Computed values

We ran r2SCAN molecular dynamics on one impact of a neutral 25 eV Ne atom on F-terminated Si(100)-(2×1) (one F per dimer atom) (polar angle 0°, aim 0.1 Å from highest Si, trajectory clearing F at 1.5 Å above the top by 0.59 Å and Si at the top by 0.10 Å, T_slab = 0 K, depth origin at the host's highest atom, positive downward) (remark: one trajectory, not a mean) and found that its substrate kinetic energy Ek at 32.2 fs is 15.30 eV, its substrate kinetic energy Ek at 48 fs is 17.00 eV, its substrate kinetic energy Ek at 81 fs is 11.81 eV, its substrate kinetic energy Ek at 97.9 fs is 10.49 eV, its substrate kinetic energy Ek at 119.4 fs is 7.10 eV and its substrate kinetic energy Ek at 158.4 fs is 5.21 eV.
When a C atom (bonded to H, 2 C and O) of intact adsorbed iPrOH on uncovered (100) face of Si0.5Ge0.5, reconstructed into asymmetric dimers with primitive (2×2) periodicity (areal coverage of 0.82 per square nanometer) is calculated with PBEsol ΔSCF on r2SCAN+rVV10 geometries (remark: not checked against measurements; one random arrangement of the alloy; less sure, as electrons probably drifted into a level that the hole pulls down), the C 1s binding energy shift with respect to C bonded to H, O and 2 C in the free isopropanol molecule is -0.29 eV.